Computed values

* LiSr3Tl (Cmcm): DFT-r2SCAN mean atomic volume 38.7 Å3/atom
* tetragonal Cu6CaGe2 (P4/mmm, #123): anisotropic Eliashberg theory in r2SCAN r2SCAN superconducting critical temperature from the anisotropic Eliashberg equations 0.0 K
* cubic Pd2MgSi (Fm-3m, #225): DFT-r2SCAN mean atomic volume 14.3 Å3/atom
* trigonal divanadium carbide (P-3m1, #164): DFT-r2SCAN formation energy per atom -0.56 eV atom⁻¹; vs observed: V2C (phase not stated): formation enthalpy -147.5 kJ/mol (298 K)
* Bi4Si3O12 (I-43d), (100) surface: r2SCAN+rVV10 E_surf 1.18 J/m2
* monoclinic ZrPbTl2Se4 (C2/c, #15): DFT-r2SCAN formation energy per atom -0.98 eV atom⁻¹
* monoclinic TaGaSrO5 (C2/c, #15): DFT-r2SCAN G-modulus 51 GPa, modulus of elasticity in tension 134 GPa
* chalcopyrite magnesium germanium phosphide: AMSET without the carriers' screening of phonons (r2SCAN's bands fitted to HSE06's, with spin-orbit coupling) POP share of the total hole scattering rate at 600 K (pure crystal) 91 %, AMSET peak σS² along the most favorable axis divided by σS² along the least favorable axis at equal p-type doping and 600 K 1.0, AMSET best-axis power factor S²σ at optimal hole doping at 600 K 21.0 μW/(cm K²), σ (p = 10¹⁹ cm⁻³, 600 K, AMSET) 51 S/cm, μh (p = 10¹⁹ cm⁻³, 600 K, AMSET) 32 cm² V⁻¹ s⁻¹
* Pd3Si (Pnma): DFT-r2SCAN ρph(300 K) along the best-conducting direction (r2SCAN) 19.21 μΩ-cm
* TiRuSbO6 (P312): DFT-r2SCAN formation energy per atom -1.97 eV atom⁻¹
* tetragonal Ba2AsCl (I4_1/amd, #141): HSEsol, of the electrons alone, at long wavelengths birefringence 0.065, index of refraction 2.434
* monoclinic Nb5TiC5 (Cm, #8): DFT-r2SCAN G-modulus 172 GPa, modulus of elasticity in tension 419 GPa